Crystal	Symmetry	Case	Functional	Remark	Result
In₂Ga₃N₃As₂	#8	(010) face, d_slab = 3.6 Å	r2SCAN	-	average nearest-neighbor distance ⟨dNN⟩ 2.008 angstrom; slab thickness between the outermost nuclei 3.934 angstrom; shortest interatomic distance 1.843 angstrom
RuPt₄Pd₃	#139	(100) face, d_slab = 7.7 Å	r2SCAN	-	average nearest-neighbor distance ⟨dNN⟩ 2.689 angstrom; slab thickness between the outermost nuclei 6.067 angstrom; shortest interatomic distance 2.640 angstrom
VIr₃In₂	#123	(110) face, d_slab = 6.2 Å	r2SCAN	-	average nearest-neighbor distance ⟨dNN⟩ 2.623 angstrom; slab thickness between the outermost nuclei 4.894 angstrom; shortest interatomic distance 2.446 angstrom
Cs₂BeO₂	#12	(010) face, d_slab = 11.7 Å	HSE06	-	average nearest-neighbor distance ⟨dNN⟩ 2.029 angstrom; slab thickness between the outermost nuclei 9.219 angstrom; shortest interatomic distance 1.507 angstrom
chalcopyrite AgGaS2	I-42d	(110) surface, 8.0 Å film	PBEsol	-	average nearest-neighbor distance ⟨dNN⟩ 2.291 angstrom; slab thickness between the outermost nuclei 7.021 angstrom; shortest interatomic distance 2.168 angstrom
BaSr2Ca4	P3m1	(11-20) surface, 8.0 Å film	r2SCAN	-	average nearest-neighbor distance ⟨dNN⟩ 3.990 angstrom; slab thickness between the outermost nuclei 7.255 angstrom; shortest interatomic distance 3.864 angstrom
HfMoSn₂Se₈	#12	2D sheet, 1 monolayer	r²SCAN+rVV10	not the ground state	average nearest-neighbor distance ⟨dNN⟩ 2.630 angstrom; thickness between the outermost atoms 3.210 angstrom; lattice constant a 7.359 angstrom; unit-cell edge length b 13.33 angstrom
Li4SSe	P4/mmm	(101) surface, 6.7 Å film	PBEsol	-	average nearest-neighbor distance ⟨dNN⟩ 2.459 angstrom; slab thickness between the outermost nuclei 4.770 angstrom; shortest interatomic distance 2.407 angstrom
Au₃Ag₈	-	slab model of the (100) surface, approximately 9 Å thick, {510} in cubic notation, with zinc replacing the outermost silver	PBEsol	-	average nearest-neighbor distance ⟨dNN⟩ 2.745 angstrom; thickness between the outermost atoms 7.536 angstrom; distance from a substituent to the closest unsubstituted atom of the slab 2.577 angstrom
CoPdNi₃	#8	(010) face, d_slab = 3.8 Å	r2SCAN	-	average nearest-neighbor distance ⟨dNN⟩ 2.369 angstrom; slab thickness between the outermost nuclei 2.756 angstrom; shortest interatomic distance 2.253 angstrom
Sr₃Al₂Si₂	#71	(010) face, d_slab = 4.8 Å	r2SCAN	-	average nearest-neighbor distance ⟨dNN⟩ 2.745 angstrom; slab thickness between the outermost nuclei 4.260 angstrom; shortest interatomic distance 2.479 angstrom
Sr₃PdSn₃Bi₂	-	slab model of the (101̄0) surface, about 14 Å thick, orientation given in the ordered crystal's axes, with calcium in place of the outermost strontium	PBEsol	-	average nearest-neighbor distance ⟨dNN⟩ 2.998 angstrom; thickness between the outermost atoms 11.99 angstrom; distance from a substituent to the closest unsubstituted atom of the slab 2.920 angstrom
Ba₂SnTe₃	#164	(112̄0) face, d_slab = 9.5 Å	HSE06	-	average nearest-neighbor distance ⟨dNN⟩ 3.168 angstrom; slab thickness between the outermost nuclei 7.379 angstrom; shortest interatomic distance 2.937 angstrom
Sc₂AlNbO₇	#8	(010) face, d_slab = 8.9 Å	HSE06	-	average nearest-neighbor distance ⟨dNN⟩ 1.833 angstrom; slab thickness between the outermost nuclei 7.858 angstrom; shortest interatomic distance 1.745 angstrom
SrZn₂	-	slab model of the (101̄1) surface, approx. thickness 14 Å, Ca instead of the outermost Sr	PBEsol	-	average nearest-neighbor distance ⟨dNN⟩ 2.760 angstrom; thickness between the outermost atoms 11.24 angstrom; distance from a substituent to the closest unsubstituted atom of the slab 3.019 angstrom
Fe₂Pd₈Ag	#12	(100) face, d_slab = 13.2 Å	PBEsol	-	average nearest-neighbor distance ⟨dNN⟩ 2.576 angstrom; slab thickness between the outermost nuclei 11.98 angstrom; shortest interatomic distance 2.438 angstrom
B20 NiSi	-	(001) face, d_slab = 6.7 Å	r2SCAN	-	average nearest-neighbor distance ⟨dNN⟩ 2.299 angstrom; slab thickness between the outermost nuclei 5.294 angstrom; shortest interatomic distance 2.268 angstrom
TiNiSi-type YPdAl	-	(001) face, d_slab = 7.7 Å	r2SCAN	-	average nearest-neighbor distance ⟨dNN⟩ 2.638 angstrom; slab thickness between the outermost nuclei 6.490 angstrom; shortest interatomic distance 2.550 angstrom
KCN	Cc	(010) surface, 4.4 Å film	PBEsol	-	average nearest-neighbor distance ⟨dNN⟩ 1.676 angstrom; slab thickness between the outermost nuclei 2.351 angstrom; shortest interatomic distance 1.174 angstrom
CaLa₂Ag₆	#191	(101̄0) face, d_slab = 14.3 Å	r2SCAN	-	average nearest-neighbor distance ⟨dNN⟩ 2.922 angstrom; slab thickness between the outermost nuclei 12.03 angstrom; shortest interatomic distance 2.742 angstrom
Ti5Pd	P4/mmm	(110) surface, 4.1 Å film	r2SCAN	-	average nearest-neighbor distance ⟨dNN⟩ 2.643 angstrom; slab thickness between the outermost nuclei 1.982 angstrom; shortest interatomic distance 2.598 angstrom
Cu₈Al	-	slab model of the (100) surface, approximately 8 Å thick, {110} in cubic notation, with nickel replacing the outermost copper	PBEsol	-	average nearest-neighbor distance ⟨dNN⟩ 2.390 angstrom; thickness between the outermost atoms 5.995 angstrom; distance from a substituent to the closest unsubstituted atom of the slab 2.362 angstrom
U₂Co₂Al	#127	(100) face, d_slab = 3.5 Å	PBEsol	-	average nearest-neighbor distance ⟨dNN⟩ 2.388 angstrom; slab thickness between the outermost nuclei 1.858 angstrom; shortest interatomic distance 2.369 angstrom
TaPt₄	#87	(101) face, d_slab = 13.3 Å	r2SCAN	-	average nearest-neighbor distance ⟨dNN⟩ 2.696 angstrom; slab thickness between the outermost nuclei 12.41 angstrom; shortest interatomic distance 2.669 angstrom
ordered GaSe₀.₇₅S₀.₂₅	#26	2D sheet, 2 layers thick	HSE06+D3	-	average nearest-neighbor distance ⟨dNN⟩ 2.409 angstrom; thickness between the outermost atoms 13.04 angstrom; avg. interlayer spacing 8.218 angstrom
PdCd	#123	(110) face, d_slab = 6.4 Å	r2SCAN	-	average nearest-neighbor distance ⟨dNN⟩ 2.781 angstrom; slab thickness between the outermost nuclei 4.541 angstrom; shortest interatomic distance 2.723 angstrom
Au₂Ag₃	#71	(010) face, d_slab = 4.1 Å	r2SCAN	-	average nearest-neighbor distance ⟨dNN⟩ 2.850 angstrom; slab thickness between the outermost nuclei 2.390 angstrom; shortest interatomic distance 2.841 angstrom
ordered InP₀.₅As₀.₅	#123	(110) face, d_slab = 5.6 Å	r2SCAN	-	average nearest-neighbor distance ⟨dNN⟩ 2.707 angstrom; slab thickness between the outermost nuclei 3.527 angstrom; shortest interatomic distance 2.630 angstrom
BeHgS2	Pmn21	(100) surface, 7.4 Å film	HSE06	-	average nearest-neighbor distance ⟨dNN⟩ 2.163 angstrom; slab thickness between the outermost nuclei 6.258 angstrom; shortest interatomic distance 2.028 angstrom
NiPS	#29	(010) face, d_slab = 11.0 Å	r2SCAN	-	average nearest-neighbor distance ⟨dNN⟩ 2.176 angstrom; slab thickness between the outermost nuclei 9.630 angstrom; shortest interatomic distance 2.138 angstrom
NbRu₂Fe	#123	(110) face, d_slab = 11.0 Å	PBEsol	-	average nearest-neighbor distance ⟨dNN⟩ 2.569 angstrom; slab thickness between the outermost nuclei 8.890 angstrom; shortest interatomic distance 2.492 angstrom
Y₂Sb	#62	(001) face, d_slab = 14.4 Å	r2SCAN	-	average nearest-neighbor distance ⟨dNN⟩ 3.106 angstrom; slab thickness between the outermost nuclei 12.11 angstrom; shortest interatomic distance 3.020 angstrom